Within r2SCAN meta-GGA, a substitutional barium impurity at the hafnium site (Ba(Hf)) in HZO (P2₁) (an ordered alloy) (remark: this charge state isn't settled) is found to have a distance from the Ba atom to its nearest neighbour, O (charge +4) of 2.45 Å, a displacement of the Ba atom from the lattice site (charge +4) of 0.60 Å, a distance from the Ba atom to its nearest neighbour, O (charge +1) of 2.44 Å, a displacement of the Ba atom from the lattice site (charge +1) of 0.43 Å, a distance from the Ba atom to its nearest neighbour, O (charge 0) of 2.45 Å and a displacement of the Ba atom from the lattice site (charge 0) of 0.46 Å.